Simulation summary

1. BaPtAl2 (001) in Cmcm, orthorhombic, film thickness 14.6 Å: rMS-RPBEl work function 3.20 eV
2. MgYNi2Ga2 (11-20) in P-3m1, trigonal, film thickness 6.2 Å: r²SCAN work function 4.20 eV
3. Ru2Ir3Co2 (100) in C2/m, monoclinic, film thickness 13.0 Å: r²SCAN work function 4.75 eV
4. Ca3Pt4Ga2 in C2/m, (010) surface, 6.4 Å film: PBEsol work function 3.86 eV
5. Ta5Pd (101) in P4/mmm, tetragonal, film thickness 12.4 Å: PBEsol work function 3.75 eV
6. CrMoAs2 in Pmc21, (110) surface, 14.5 Å film: PBEsol (remark: doubtful) work function 4.88 eV
7. L12 YbTl3 (111), film thickness 8.2 Å: HSE06 work function 3.55 eV
8. RuCo2Al3 in P4/mmm, (110) surface, 8.2 Å film: HSE06 (remark: doubtful: the cells may be in different spin or electronic states, so their differences needn't come from the stated change) work function 4.67 eV
9. Pd4Au4Bi (100) in I4/mmm, tetragonal, film thickness 8.7 Å: HSE06 work function 4.54 eV
10. Ba3Ge4 (100) in Immm, orthorhombic, film thickness 6.4 Å: HSE06 work function 2.81 eV
11. Nb2CN in P3m1, (11-20) surface, 4.6 Å film: r²SCAN work function 3.84 eV
12. ZrCuSn (11-20) in P-6m2, hexagonal, film thickness 8.8 Å: vdW-DF2 work function 4.04 eV
13. Cs2AgF4 in I4/mmm, (100) surface, 11.1 Å film: PBEsol work function 4.90 eV
14. TiVO4 (110) in Pmma, orthorhombic, film thickness 5.3 Å: WC work function 4.94 eV
15. NpPd2Si2 (100) in I4/mmm, tetragonal, film thickness 4.0 Å: PBEsol (remark: not the ground state) work function 4.22 eV
16. Pd8AuZn2 (001) in C2/m, monoclinic, film thickness 11.8 Å: PBEsol work function 4.75 eV
17. V3Mn2Fe (101) in P4/mmm, tetragonal, film thickness 10.8 Å: r²SCAN (remark: doubtful) work function 3.71 eV
18. Sc2Pt2Ga3Al in Cm, (010) surface, 6.3 Å film: r²SCAN work function 4.39 eV
19. Ca3PtAl3Sn2, (10-10)-oriented slab, ~12 Å thick, indexed on the ordered crystal's axes, outermost Ca replaced by Li: mBEEF work function 4.39 eV
20. RhNiSi4 (11-20) in R-3m, rhombohedral, film thickness 7.8 Å: OFR2 work function 4.88 eV
21. CaPd2Au4 (101) in I4/mmm, tetragonal, film thickness 8.4 Å: HSE06 work function 4.83 eV
22. Ru2PtAl3, (101)-oriented slab, parent-cubic {310} orientation, thickness of about 11 Å, with replacement of the outermost aluminum by silicon: r²SCAN work function 4.27 eV
23. Li2MgIn in Fm-3m, (110) surface, 7.0 Å film: rMS-RPBEl work function 3.62 eV
24. Cr4N (110) in Fdd2, orthorhombic, film thickness 9.4 Å: r²SCAN work function 3.86 eV
25. Sc4ZrN5 in Immm, (010) surface, 6.7 Å film: HSE06 (remark: doubtful) work function 2.03 eV
26. Bi3TeSe3 (010) in P21/m, monoclinic, film thickness 4.0 Å: r²SCAN work function 4.55 eV
27. Hf2PtSe4Te2, I atom occupying a Te lattice site (I_Te) (next to 2 Hf and 1 Pt) in a sheet, on 1 of 10 sublattice sites: r²SCAN+D3(BJ) (remark: doubtful) work function 5.28 eV
28. Pt4PdZn5 in P4/mmm, (110) surface, 8.0 Å film: MS0 work function 4.69 eV
29. RuPt5 (101) in P4/mmm, tetragonal, film thickness 8.0 Å: r²SCAN work function 5.36 eV
30. LaIrSn (10-10) in P-62m, hexagonal, film thickness 6.4 Å: r²SCAN+SOC work function 2.46 eV
31. UGeO4 (001) in I41/a, tetragonal, film thickness 5.5 Å: PBEsol (remark: doubtful) work function 4.17 eV
32. Pd8InGa2 (001) in Immm, orthorhombic, film thickness 18.2 Å: r²SCAN work function 4.84 eV